Simulation summary

Within DFT (r2SCAN), Nb2Be17 (space group R-3m) is found to have a hexagonal lattice constant a of 7.370 angstrom and a cell dimension c referred to hexagonal axes of 10.724 angstrom.
Within DFT (r2SCAN), a Zn atom (bonded to 4 O; 3.58 Å from the defect) at an O vacancy (charge 0; the missing O was bonded to 1 In, 1 Ga and 2 Zn; nearest metals Ga at 1.7 Å, In at 1.9 Å, Zn at 2.4 Å, Zn at 2.9 Å and Zn at 2.9 Å) in amorphous oxide with a metal composition of In:Ga:Zn = 3:1:2 (remark: not checked against measurements; a learned potential made the glass; includes a lasting rearrangement of the glass; with the core hole its sign may differ) is found to have an initial-state chemical shift of the Zn 1s binding energy from its mean in the defect-free film of 0.43 eV and an initial-state ΔBE(Zn 1s) vs. the same atom without the defect of 0.41 eV.
Within HSE06 ΔSCF on r²SCAN geometries, an O atom (of a hydroxyl; neighbours Ga at 1.90 Å (which has 4 O), Ga at 1.97 Å (6 O); H at 1.021 Å; 1.02 Å from the defect) at interstitial H (charge -1; as a hydroxyl; nearest metals Ga at 2.4 Å, Ga at 2.5 Å, Zn at 2.5 Å, Zn at 2.7 Å and In at 2.9 Å) in amorphous InGaZnO4 of low density (5.53 g/cm³) (remark: a learned potential made the glass; metals trap two of the electrons, and in HSE06 such forms are almost never as stable as charge +1; includes a lasting rearrangement of the glass; without the cell's charged background, about 0.2 eV higher per unit of positive charge) is found to have a core-electron binding energy shift ΔCEBE of O 1s from the O mean in the defect-free film of 0.94 eV.
Sn3AlZr5 (space group P63/mcm) (structure optimized with r2SCAN) was studied in DFT (r2SCAN), where its ρ₀λ product along a (constant mean free path approximation) equals 37.6 ×10⁻¹⁶ Ω m², its c-axis ρ₀λ figure of merit in the constant-mean-free-path approximation equals 12.0 ×10⁻¹⁶ Ω m² and its ρλ product (constant mean free path, from the direction-averaged conductivity) equals 21.9 ×10⁻¹⁶ Ω m².
An O atom (bonded to 3 In and 1 Ga; 2.80 Å from the defect) at interstitial H (charge -1; as H on metal; nearest metals Ga at 1.5 Å, In at 2.3 Å, In at 2.5 Å, In at 3.3 Å and Ga at 3.4 Å) in amorphous indium gallium oxide with an atomic In:Ga ratio of 3:1 was studied in DFT (r2SCAN) (remark: not checked against measurements; a learned potential made the glass; usually not the lowest form at this charge; includes a lasting rearrangement of the glass; without the cell's charged background, about 0.2 eV higher per unit of positive charge; with the core hole its sign may differ), where its initial-state chemical shift of the O 1s binding energy from its mean in the defect-free film equals -0.42 eV and its initial-state ΔBE(O 1s) vs. the same atom without the defect equals -0.12 eV.
The etch step (*Ge)2(*GeH)GeF + HF(g) → (*Ge)2GeF2 + *GeH2 (HF breaking the Ge-Ge dimer bond) on Ge(100)-2×1 with the dangling bond of every dimer atom saturated by one H (1.28 nm² slab model) was studied in rev-vdW-DF2//r²SCAN+rVV10 (remark: not checked against measurements), where its pre-reaction adsorption energy (negative = favorable) equals -0.44 eV and its E_rxn (product minus isolated reactants) equals -0.54 eV.
Within r²SCAN+rVV10 with HSE06 band edges, the point defect As_Al in aluminum antimonide is found to have a minimum stable charge q_min of 0.00 e.
Within r²SCAN+rVV10, a surface C atom (bonded to 3 H, and to C of the adsorbate; 0.7 Å above the adsorbate-free surface's top heavy atom) beside reacted acetylacetone (enol) (turned into C6H11O2 (with CH3 from the slab, on Si)) on CH3-terminated amorphous SiO2 (4.1 Si-CH3 nm⁻²) (0.69 nm⁻² coverage) (remark: one small patch, and a learned potential made the glass; other products may be lower) is found to have an internuclear distance of the carbon-hydrogen bond of 1.09 angstrom and a bond length from surface C to adsorbate C of 1.50 angstrom.